## TaIr3Ga2 (space group P4/mmm), at 5 GPa
r2SCAN results
electronic density of states near the Fermi level (within about 0.2 eV): 0.252 states/eV per atom
Hill shear modulus: 128.1 GPa
VRH-averaged elastic modulus E: 335.1 GPa
elastic stiffness coefficient c12: 168.4 GPa
elastic stiffness coefficient c13: 219.7 GPa
elastic stiffness coefficient c33: 425.3 GPa

## Co₃CuNi₄ (space group Cm, no. 8), +3% biaxial strain in the (001) plane, other dimensions held
PBEsol results
electronic density of states near the Fermi level (within about 0.2 eV): 1.213 states/eV per atom
DOS spin polarization near E_F: -72.45 %
highest spin magnetic moment among all atomic sites: 1.783 Bohr magnetons
elastic strain energy: 29.41 meV per atom
average in-plane stress (tensile positive): 13.68 GPa

## Co₃Zn₂Pb (space group P3̄m1, no. 164)
r2SCAN+rVV10 results
electronic density of states near the Fermi level (within about 0.2 eV): 0.449 states/eV per atom

## UPdSb (space group P6₃/mmc, no. 194)
PBEsol+SOC results
remark: doubtful: this method may have relaxed the cell to another structure than the given one
electronic density of states near the Fermi level (within about 0.2 eV): 1.633 states/eV per atom

## CoRu (space group R3̄m, no. 166), at 9 GPa
r2SCAN results
electronic density of states near the Fermi level (within about 0.2 eV): 1.259 states/eV per atom
average Fermi velocity: 4.304 10⁵ m/s

## La₂TaPt₄Si₃ (space group P4̄m2, no. 115), on the lattice of Ca2TaPt4Si3
r2SCAN+SOC results
electronic density of states near the Fermi level (within about 0.2 eV): 0.606 states/eV per atom

## Ca2TaPt4Si3 (space group P-4m2)
optB86b-vdW results
electronic density of states near the Fermi level (within about 0.2 eV): 0.677 states/eV per atom

## ZrAgSn (space group P6̄2m, no. 189)
WC results
remark: doubtful
electronic density of states near the Fermi level (within about 0.2 eV): 0.608 states/eV per atom

## TiSn (space group P6₃/mmc, no. 194)
PBEsol results
electronic density of states near the Fermi level (within about 0.2 eV): 0.412 states/eV per atom

## NbMoTe₄, 2D sheet
PBEsol results
electronic density of states near the Fermi level (within about 0.2 eV): 0.774 states/eV per atom

## Pt₇Pd (space group Fm3̄m, no. 225)
OFR2 results
electronic density of states near the Fermi level (within about 0.2 eV): 1.851 states/eV per atom

## PbGeAs₂ (space group P4̄m2, no. 115)
vdW-DF results
remark: doubtful: it relaxed to a cell whose proportions differ from the given one's by over 8%
electronic density of states near the Fermi level (within about 0.2 eV): 0.604 states/eV per atom
average Fermi velocity: 4.313 10⁵ m/s
elastic stiffness coefficient c11: 35.88 GPa
elastic stiffness coefficient c12: 27.97 GPa
elastic stiffness coefficient c13: 34.94 GPa
elastic stiffness coefficient c33: 57.18 GPa

## CoRu₂Pd₃ (space group R32, no. 155)
r2SCAN results
electronic density of states near the Fermi level (within about 0.2 eV): 1.149 states/eV per atom
DOS spin polarization near E_F: -0.92 %
highest spin magnetic moment among all atomic sites: 2.091 Bohr magnetons

## TiFeN (space group P4/nmm, no. 129)
r2SCAN results
electronic density of states near the Fermi level (within about 0.2 eV): 0.445 states/eV per atom
DOS spin polarization near E_F: -21.94 %
Hill shear modulus: 141.3 GPa
VRH-averaged elastic modulus E: 345.8 GPa
elastic stiffness coefficient c11: 383.5 GPa
elastic stiffness coefficient c12: 136.5 GPa

## CoCuAl (space group F-43m)
LDA results
electronic density of states near the Fermi level (within about 0.2 eV): 0.861 states/eV per atom
average Fermi velocity: 2.940 10⁵ m/s

## Al₂B₂N₃As (space group R3m, no. 160), on the lattice of Ga2B2N3As
PBEsol results
electronic density of states near the Fermi level (within about 0.2 eV): 0.079 states/eV per atom